Simulation summary

Fe3Co in Cmmm, (010) surface, 8.1 Å film by PBE => calculated band gap 0.00 eV
Zr₃Se₂S₄ in P1̄ by HSE06@PBE => calculated band gap 1.60 eV
PtSnTeSSe₂, 2D sheet by HSE06@PBE => calculated band gap 1.57 eV
beta-silicon nitride by PBE+D3(BJ) => calculated band gap 4.19 eV; vs experiment: Si3N4 (γ, spinel, Fd-3m): band gap 5.05 eV (direct)
Bi₃SbSe₂STe₃ in Cm by HSE06@PBE => calculated band gap 0.67 eV
chalcopyrite zinc silicon phosphide(1 1 0) in I4̄2d, t_film = 5.7 Å by PW91 => calculated band gap 0.35 eV; vs experiment: bulk ZnSiP2 (chalcopyrite, I-42d): band gap 2.17 eV
Sn₄PbSe₅(1 0 0) in I4/mmm, t_film = 6.3 Å by HSE03 => calculated band gap 0.00 eV
NiRuGe₂(1 1 0) in P4/mmm, t_film = 6.4 Å by revPBE => calculated band gap 0.00 eV
ZnGeN₂ (zinc germanium nitride) in R3m by PBE+D3 => calculated band gap 0.00 eV; vs experiment: ZnGeN2 (Pna21): band gap 3.3 eV (approximate value)
3C-silicon carbide in F4̄3m by HSE06 => calculated band gap 2.26 eV; vs experiment: band gap 2.3 eV (β, sphalerite, 298 K)
Cs₈N₂BrCl in F4̄3m by PBE0 => calculated band gap 0.51 eV
Ga₂PSb(112̄0) in P3m1, t_film = 8.3 Å by PBE => calculated band gap 1.07 eV